Computed values

r²SCAN+rVV10 run on bismuth indium selenide BiInSe2 (R3m, no. 160) finished: shortest Bi–Se distance = 2.89 Å, shortest In–Se distance = 3.03 Å
HSE run on Co(AsF6)2 (P-1) finished: electronic part of the relative permittivity (εel) = 2.14, n = 1.46, linear birefringence = 0.013, optical reflectivity at photon energies below Eg = 0.036, electronic polarizability volume = 11.6 Å³ per formula unit
r²SCAN run on MnPd2 intermetallic (Pnma, no. 62) finished: vibrational Helmholtz free energy at 50 K = 27 meV per atom, vibrational Helmholtz free energy at 100 K = 24 meV per atom, vibrational Helmholtz free energy at 200 K = 4 meV per atom, vibrational Helmholtz free energy at 298 K = -28 meV per atom, vibrational Helmholtz free energy at 600 K = -167 meV per atom, vibrational Helmholtz free energy at 1000 K = -411 meV per atom
r²SCAN run on silver gold selenide Ag3AuSe2 (R32, no. 155) finished: directionally averaged high-frequency permittivity = 11.63
r²SCAN and HSE06 run on Sr2GdCu2GaO7 (Ima2, no. 46) finished: maximum thickness-shear electromechanical coupling coefficient k² = 1.4 %, maximum clamped-film piezoelectric constant e31,f = 0.46 C/m², largest energy harvesting figure of merit e31,f²/ε = 1.5 GPa
r²SCAN+SOC run on alpha-Ta2C (P-3m1, no. 164) (remark: The undoped crystal's own electrons and holes change the coefficient by 10 μV/K or more up to 10²¹ per cm³ at 300 K, up to 10²¹ at 600 K and up to 10²¹ at 900 K, and the second set's often at heavier doping and lower temperature too. Those values, of which some even have their sign reversed, hang on the overlap, and on giving electrons and holes the same relaxation time. r2SCAN can close a real gap. HSE06 gives these bands no gap) finished: intrinsic Seebeck coefficient at room temperature = -27 μV K⁻¹, intrinsic Seebeck coefficient at 600 K = -51 μV K⁻¹, intrinsic Seebeck coefficient at 900 K = -67 μV K⁻¹
r²SCAN+SOC run on Zn2InAsO6 (C2/c), holes finished: Seebeck coefficient at room temperature and a carrier concentration of 1e+18 cm⁻³ = 714 μV K⁻¹, Seebeck coefficient at room temperature and a carrier concentration of 1e+19 cm⁻³ = 518 μV K⁻¹, Seebeck coefficient at room temperature and a carrier concentration of 1e+20 cm⁻³ = 331 μV K⁻¹, Seebeck coefficient at room temperature and a carrier concentration of 1e+21 cm⁻³ = 183 μV K⁻¹
HSE06+SOC run on Cu3GaAl2Se6 (C2), holes finished: Seebeck coefficient at 600 K and a carrier concentration of 1e+18 cm⁻³ = 620 μV K⁻¹, Seebeck coefficient at 600 K and a carrier concentration of 1e+19 cm⁻³ = 423 μV K⁻¹, Seebeck coefficient at 600 K and a carrier concentration of 1e+20 cm⁻³ = 242 μV K⁻¹, Seebeck coefficient at 600 K and a carrier concentration of 1e+21 cm⁻³ = 106 μV K⁻¹
r²SCAN+rVV10 and r²SCAN run on K2MoO2S2 (C2/c, no. 15) finished: Frohlich constant for electrons = 3.86, electron polaron binding energy = 123 meV, average longitudinal optical (LO) phonon energy = 30 meV
r²SCAN run on magnesium chromium selenide MgCr4Se8 (F-43m, no. 216), for T = 600 K finished: third- to second-order force ratio F3/F2 in percent at classical thermal displacements = 29, percentage share of four-phonon interactions in the scattering of heat-conducting phonons = 16, tunnelling contribution as a percentage of thermal conductivity = 10
r²SCAN+U and HSE06 run on NiCrO(PO4) (C2/c, no. 15) finished: strongest IR peak position = 1036 cm⁻¹, integrated molar absorption coefficient of the strongest IR band = 1510 km/mol, summed IR intensity ΣI_IR = 7097 km/mol, maximum polar LO phonon wavenumber = 1167 cm⁻¹
r²SCAN+rVV10 and r²SCAN run on PbBi4Te7 (P-3m1) finished: Frohlich constant for electrons = 0.371, electron polaron binding energy = 5.4 meV, electron polaron effective mass = 0.18 mₑ, hole Fröhlich parameter αh = 0.375, polaron binding energy for holes = 5.4 meV, hole effective mass including the polaron correction = 0.19 mₑ